First-principles data

thermal ALD of Ir on Ir(111) from Ir(EtCp)(cod), then CH3CH2OH, doses: 10 Pa for 2 s then 100 Pa for 10 s, with 5 s purges, cod: 1,5-cyclooctadiene / a mean-field microkinetic model on r2SCAN+rVV10//rev-vdW-DF2 (worse than guessing on published processes) (remark: this model missed its lab check; the model has no sink for the precursor's carbon, so any that stays limits growth; no growth of Ir, with solid C favoured; that may be false, as this functional puts deposition too far uphill) / net number of Ir atoms deposited per unit area per cycle at 100 °C 0.00 atoms/nm² / net number of Ir atoms deposited per unit area per cycle at 200 °C 0.00 atoms/nm² / net number of Ir atoms deposited per unit area per cycle at 300 °C 0.00 atoms/nm² / net number of Ir atoms deposited per unit area per cycle at 400 °C 0.00 atoms/nm²
adsorbate-free Ru (0001) facet, C atom (in C6H14NSi; bonded to 3 H and C; one of 4 alike) of reacted SiH3(NiPr2) (split into C6H14NSi (on Ru) and 3 × H (on Ru)), adsorbed at a surface density of 0.99 × 10¹⁴ per cm² / r2SCAN+rVV10 (remark: other products may be lower) / bond length d(C-H) 1.09 angstrom / C–C bond length 1.53 angstrom / z − z(top heavy atom of the adsorbate-free surface) 4.2 angstrom
neutral Mn atom interacting with a neutral Tc atom in vacuum, lowest state found, referenced to the free atoms / scalar-relativistic MP2 (remark: not checked against measurements) / interaction energy ΔE_int at 0.7 Å 527.9 eV / interaction energy ΔE_int at 0.8 Å 290.9 eV / interaction energy ΔE_int at 0.9 Å 165.1 eV / interaction energy ΔE_int at 1 Å 94.71 eV / interaction energy ΔE_int at 1.1 Å 53.02 eV / interaction energy ΔE_int at 1.2 Å 27.23 eV
neutral Sr atom interacting with a neutral W atom in vacuum, in the lowest electronic state located / scalar-relativistic r2SCAN / E_HOMO at R = 0.8 Å -5.59 eV / E_HOMO at R = 0.9 Å -5.35 eV / E_HOMO at R = 1 Å -5.15 eV / E_HOMO at R = 1.1 Å -4.90 eV / E_HOMO at R = 1.2 Å -4.53 eV / E_HOMO at R = 1.3 Å -3.63 eV
a-InGaZnO (In:Ga:Zn = 10:1:1), O atom (bonded to 4 In at 2.14 to 2.32 Å), defect-free quenched configuration #2 / LAK on r2SCAN geometries (remark: such values missed their lab check; a learned potential made the glass) / C_Q(¹⁷O) 2.28 MHz
interstitial H near the interface of nitrided SiO2 on 4H-SiC(11-20), 5.3 Å into the 4H-SiC from interface 2, bonded to 1 C + 1 Si at charge +1, bonded to 4 Si at charge -1 / r2SCAN meta-GGA (remark: one site in one model; its depth differs with its charge; the same calculation in HSE06 missed its lab check) / trap energy ET − EV for the +1/-1 transition, with EV of 4H-SiC 1.41 eV
gaseous HfCl2(NMe2)2, name: dichlorobis(dimethylamido)hafnium / binary-encounter-Bethe (BEB) theory on Hartree-Fock orbitals with an ωB97M-V threshold (remark: not checked against measurements; Hartree-Fock's electronic state may differ from DFT's) / total electron-impact ionization cross section at 70 eV 24.7 Å² / total electron-impact ionization cross section at 100 eV 24.1 Å² / total electron-impact ionization cross section at 200 eV 19.2 Å² / total electron-impact ionization cross section at 500 eV 11.3 Å² / total electron-impact ionization cross section at 1000 eV 6.82 Å²
a parallel bilayer of MoSe2 in AbA BcB stacking, at -4% biaxial strain, sites lettered from the bottom, anions in capitals / rev-vdW-DF2 with spin-orbit coupling (remark: not checked against measurements) / valence band maximum at the K point with respect to the top-surface vacuum level -5.281 eV / projected weight of the highest-energy valence band state on layer 1 from the bottom 1 % / projected weight of the highest-energy valence band state on layer 2 from the bottom 99 % / CBM energy at 0.56 of the distance from Γ to K, referenced to the top-surface vacuum level -4.267 eV / layer 1 contribution to the CBM (layers counted from the bottom) 55 % / layer 2 contribution to the CBM (layers counted from the bottom) 45 %
neutral C atom interacting with a neutral Zn atom in vacuum, in the lowest electronic state located / scalar-relativistic r2SCAN / E_HOMO at R = 1.5 Å -6.12 eV / E_HOMO at R = 1.6 Å -6.19 eV / E_HOMO at R = 1.8 Å -5.96 eV
H-terminated Si(001)-(2×1), reaction GaCH3(g) + H* → GaH(CH3)* (insertion in a surface bond) at a surface Ge atom next to Si, 2.36 nm² surface cell / HSE06-D3(BJ)//r2SCAN+rVV10 (remark: its k-points omit Γ, so the gap may be too wide) / theoretical initial band gap Eg of the thin slab with its surface states 2.42 eV / highest occupied level of the slab relative to the vacuum level before the reaction -5.61 eV / vacuum-referenced LUMO level of the slab prior to the reaction -3.20 eV / theoretical thin-slab band gap including surface states at the transition state 1.78 eV / theoretical post-reaction bandgap of the thin slab with surface states included and the products still adsorbed 2.42 eV
wurtzite ZnO co-doped with Li (16.7% of cation sites) and B (16.7% of cation sites), σ = 0, single SQS configuration, Zn32Li8B8O48 / r2SCAN meta-GGA (remark: not checked against measurements) / a lattice parameter 3.144 angstrom / cell parameter c 5.025 angstrom
vacancy of Pb paired with a vacancy of O at the 180° domain wall on (100) in tetragonal PbTiO3, with a and b clamped to SrTiO3, charge 0, defect at (0, 0, 0) and (-0.5, 0, -0.5) of the non-polar parent's cell, one defect per 65 Å² of wall / PBEsol on r2SCAN+rVV10 geometries (remark: not checked against measurements) / defect–wall interaction energy, with attraction counted as positive 0.238 eV / unsigned energy difference of the defect between the two domains 0.401 eV
bare Mo(110), MoCl5 adsorbed on a full inhibitor layer of butylphosphonic acid (bound by BuPO3H2 → PC4H10O3* + ½ H2; 5.9 per nm²), less one molecule per cell,, 1.54 nm² cell, gas at 10 Pa / transition-state theory on optB88-vdW//r2SCAN+rVV10 (remark: not checked against measurements; each molecule is taken to wait as the bound ion; the adsorbed precursor is ionized, so this holds only at about one per cell; the reference layer relaxed to a lower form; with estimated vibrations) / base-10 logarithm of the equilibrium fractional coverage of the intact adsorbate at 400 °C, without reactions 0.0
Ni2Si (space group Pnma), W on Si's site / r2SCAN meta-GGA (remark: not checked against measurements) / defect formation energy relative to the lowest-energy W site at the Ni-rich limit where a native defect becomes spontaneous 0.00 eV / defect formation energy relative to the lowest-energy W site at the Si-rich limit where a native defect becomes spontaneous 3.06 eV / defect formation energy relative to the lowest-energy W site, with chemical potentials halfway between their extremes 1.38 eV
parallel bilayer of SnS2 on ZrS2 in AbC CaB stacking, stacking order: bottom → top, anions: uppercase, in-plane lattices: strained to match / rev-vdW-DF2 (remark: not checked against measurements; sensitive to the choice of valence shells) / relative energy with respect to AbC AbC stacking 78.85 meV per unit cell / interlayer separation measured between the facing planes of atoms 3.542 angstrom
fully oxygen-covered TiN(111), with the O adatoms extending the N sublattice and a third of them carrying H, surface O atom (bonded to 3 Ti; 0.1 Å below the adsorbate-free surface's top heavy atom) beside the adsorbed product of the step O-H* + MoO2Cl2 → O-MoO2Cl* + HCl, adsorbed at a surface density of 1.08 × 10¹⁴ per cm² / RPBE ΔSCF on r2SCAN+rVV10 geometries (remark: its lab check passed, but had no case like this; an idealized termination; the product may have lower forms) / oxygen 1s electron binding energy below the Fermi level after calibration against a single experimental peak 530.00 eV